Computed values

fluorite-type PtSn2 in Fm-3m, (211) surface / DFT (r2SCAN) / work function 4.45 eV
Li3O12SrTa4 in Im-3 / r2SCAN+rVV10 / shear modulus 116 GPa / Young's modulus 277 GPa